Computed values

| compound | theory | remark | computed Tauc gap [eV] | refractive index at 633 nm |
|---|---|---|---|---|
| amorphous lanthanum hafnium bismuth oxide (La0.5Hf0.4Bi0.1O1.7) | r2SCAN with HSE06's shift | a learned potential made the glass | 4.28 | 2.115 |
| amorphous zirconium hafnium lanthanum titanium oxide (Zr0.35Hf0.25La0.25Ti0.15O1.875) | r2SCAN with HSE06's shift | a learned potential made the glass | 4.67 | 2.134 |
| amorphous SiYAlON (21.3 at.% Si, 11.4 at.% Y, 5.3 at.% Al, 50.9 at.% O and 11.2 at.% N) | r2SCAN with HSE06's shift | a learned potential made the glass | 5.22 | 1.776 |
| amorphous zirconium titanium lanthanum oxide (Zr0.57Ti0.34La0.09O1.955) | r2SCAN with HSE06's shift | a learned potential made the glass | 4.40 | 2.233 |
| amorphous Zr50Bi40Nb10 oxide | r2SCAN with HSE06's shift | a learned potential made the glass | 3.76 | 2.319 |
| amorphous tantala | r2SCAN with HSE06's shift | a learned potential made the glass | 4.64 | 2.158 |
| amorphous tantalum bismuth oxide (Ta0.73Bi0.27O2.23) | r2SCAN with HSE06's shift | a learned potential made the glass | 4.23 | 2.235 |
| amorphous Nb62Bi38 oxide | r2SCAN with HSE06's shift | a learned potential made the glass | 3.80 | 2.281 |
| amorphous titanium tungsten silicon oxide (Ti0.67W0.24Si0.09O2.24) | r2SCAN with HSE06's shift | a learned potential made the glass | 4.01 | 2.178 |
| amorphous MgSiON (20.9 at.% Mg, 20.9 at.% Si, 49.5 at.% O and 8.7 at.% N) | r2SCAN with HSE06's shift | a learned potential made the glass | 5.37 | 1.661 |
| amorphous silicon boron aluminum oxide (Si0.57B0.31Al0.12O1.785) | r2SCAN with HSE06's shift | a learned potential made the glass | 7.60 | 1.455 |
| amorphous Si58Al21Li21 oxide | r2SCAN with HSE06's shift | a learned potential made the glass | 6.66 | 1.511 |